[r2SCAN on HSE06 geometries] bixbyite In2O3 (Ia-3), Zr on In's site next to interstitial O, charge 0, spin 1/2, on the In site with 6 O at a mean 2.19 Å, about C1 symmetry, nucleus: In with 6 O at 2.13 to 2.27 Å, 3.11 Å from the atom with the most spin (remark: this charge is never the stable one; the isotropic part lacks core polarization): isotropic ¹¹⁵In hyperfine coupling a = -50.0 MHz, axial ¹¹⁵In hyperfine coupling b (A∥ = a + 2b) = -1.35 MHz